With rev-vdW-DF2, we obtain for rhombohedral HfZrSnSe₆ (R3̄) (R3̄ chemical order, 100% hetero-pairs) an energy of formation of -0.96 eV per atom.
Calculations on LuFeC2 (P4/nmm) with OFR2 (remark: doubtful: it includes the strain energy of another functional's geometry) yield an energy of formation of -0.35 eV per atom.
With optB88-vdW, we obtain for tetragonal Ba₂NiN₂ (I4/mmm) (remark: doubtful: it includes the strain energy of another functional's geometry) an energy of formation of -0.66 eV per atom.
With PBEsol+D3(BJ), we obtain for MgCdHg2Te4 (Pmm2) (remark: doubtful: it includes the strain energy of another functional's geometry) an energy of formation of -0.24 eV per atom.
Calculations on orthorhombic Zr₃Co₄Ge₄ (Immm) with r2SCAN meta-GGA yield an energy of formation of -0.60 eV per atom.
With SevenNet-0 (machine-learned potential), we obtain for orthorhombic BaSrSnO₄ (Cmc2₁) an energy of formation of -2.39 eV per atom.
With DFT (PBEsol), we obtain for monoclinic In₅AlP₆ (Pm) an energy of formation of -0.26 eV per atom.
Calculations on trigonal NaLi₂AcP₂ (P3̄m1) with MACE-MPA-0 (machine-learned potential) yield an energy of formation of -0.91 eV per atom.